Computed values

PtB$_2$S$_4$O$_{16}$ (P-1) by r²SCAN+rVV10 -> shear modulus G 18.4 GPa, Young's modulus 45.4 GPa, Poisson ratio (ν) 0.23, density 3.53 g/cm³, modulus of hydrostatic compression 21.1 GPa, universal anisotropy index A^U 8.8
BiAu$_5$Mg (P4/mmm) by DFT (r2SCAN) -> ε′(633 nm) -19, imaginary permittivity ε″ at 633 nm 14
Cu$_3$CrP$_4$O$_{16}$ (Pm) by DFT (r2SCAN) -> theoretical energy gap 0.1 eV
BiSn$_2$La$_6$Te$_3$ (C2/m) by r²SCAN+rVV10 -> intraband plasma frequency 2.57 eV, rms band velocity at the Fermi level 6.00 ×10⁵ m/s, ρλ 46.0 ×10⁻¹⁶ Ω m², lowest Drude plasma frequency 2.23 eV, ħω_p (max) 2.78 eV, figure of merit ρλ along the optimal transport axis 40.4 ×10⁻¹⁶ Ω m²
Al$_2$AuPtCa (P4/nmm) by DFT (r2SCAN) -> width of the hyperbolic frequency range 0.00 eV, average interband dielectric loss factor ε″ over the 800–2500 nm band 49
Pd6AgSb (P4/mmm) by DFT (r2SCAN) -> Pd-4d N(E$_F$) per eV per Pd atom 0.72, Ag-4d N(E$_F$) per eV per Ag atom 0.13, Sb-5s N(E$_F$) per eV per Sb atom 0.15, Sb-5p N(E$_F$) per eV per Sb atom 0.24
Sn$_3$La$_5$S (P6$_3$/mcm) by DFT (r2SCAN) -> T$_C$ 72 K, T$_{MF}$ 104 K, Weiss temperature θ$_W$ 104 K, bandwidth of spin-wave excitations 213 meV
Sc3ZrP3 (P213) by DFT (r2SCAN) -> Im ε$_{inter}$ at ħω = 0.5 eV 88, Im ε$_{inter}$ at ħω = 0.75 eV 40, Im ε$_{inter}$ at ħω = 1 eV 23, Im ε$_{inter}$ at ħω = 1.25 eV 23, Im ε$_{inter}$ at ħω = 1.5 eV 20, Im ε$_{inter}$ at ħω = 2 eV 12
Nb5Mo4Pt (P4/mmm) by DFT (r2SCAN) -> maximum ρλ over the transport axes 14.9 ×10⁻¹⁶ Ω m²
Zr$_2$BS (R-3m) by DFT (r2SCAN) -> Zr-4d N(E$_F$) per eV per Zr atom 0.48, B-2p N(E$_F$) per eV per B atom 0.14, S-3p N(E$_F$) per eV per S atom 0.10
C10H8N2O4S (P-1) by r²SCAN+rVV10 -> theoretical energy gap 2.2 eV
Cr$_4$CdCuO$_8$ (I-4m2) by hybrid DFT (HSE06) -> maximum absolute local magnetic moment on Cr (atomic-sphere integration) 2.45 Bohr magnetons, maximum absolute local magnetic moment on Cu (atomic-sphere integration) 0.76 Bohr magnetons
Au$_2$Tm (I4/mmm) by DFT (r2SCAN) -> C$_{abs}$/V of a small sphere in water (400–700 nm) 18 μm²/μm³, C$_{abs}$/V of a small sphere in water (700–1350 nm) 7.1 μm²/μm³
Pt$_9$Dy$_2$Ge$_3$ (C2/c) by DFT (r2SCAN) -> minimum Pt–Ge interatomic distance 2.45 angstrom, minimum Dy–Pt interatomic distance 2.93 angstrom
HfVRh6 (P4/mmm) by DFT (r2SCAN) -> occupation n_5d per Hf atom 2.9, centre of gravity of the occupied Hf 5d states with respect to the Fermi energy -3.06 eV, occupation n_3d per V atom 3.7, centre of gravity of the occupied V 3d states with respect to the Fermi energy -2.24 eV, occupation n_4d per Rh atom 8.2, centre of gravity of the occupied Rh 4d states with respect to the Fermi energy -2.90 eV
BiGeF5 (P1) by DFT (r2SCAN) -> theoretical energy gap 4.5 eV
B2 C2 Dy1 (P4/mbm) by DFT (r2SCAN) -> Im ε$_{inter}$ at ħω = 3 eV 4.4, Im ε$_{inter}$ at ħω = 5 eV 4.7
Pd$_3$CuNa$_4$O$_8$ (C2/m) by DFT (r2SCAN) -> net spin moment 0.0 μB per atom
ScLaTe$_2$ (R3m) by r²SCAN+rVV10 -> atomic volume 29 Å³ per atom
PbB4O7 (Pmn21) by r²SCAN shifted to the HSE06 gap -> refractive index n (λ → ∞) 1.89, ion-clamped dielectric constant 3.59, n at 589 nm 1.92, long-wavelength birefringence 0.004, Δn at 589 nm 0.004, Abbe value 53 [experiment: refractive index 1.915 (at 589 nm, lower of two listed indices)]
C$_{18}$H$_{26}$N$_4$NiO$_4$ (P-1) by r²SCAN+rVV10 -> formation enthalpy -0.3 eV per atom
ordered FeSe$_{0.5}$S$_{0.5}$ (P4mm) by r²SCAN+rVV10 -> shear modulus G 20.6 GPa, Young's modulus 50.5 GPa, Poisson ratio (ν) 0.23, density 4.71 g/cm³, modulus of hydrostatic compression 25.5 GPa, universal anisotropy index A^U 2.2
Mg$_{10}$LaCa (Pmmm) by DFT (r2SCAN) -> maximum ρλ over the transport axes 29.8 ×10⁻¹⁶ Ω m²
IrRu$_2$W (Ama2) by DFT (r2SCAN) -> intraband plasma frequency 4.67 eV, rms band velocity at the Fermi level 4.24 ×10⁵ m/s, ρλ 11.2 ×10⁻¹⁶ Ω m², lowest Drude plasma frequency 4.49 eV, ħω_p (max) 4.81 eV, figure of merit ρλ along the optimal transport axis 10.8 ×10⁻¹⁶ Ω m²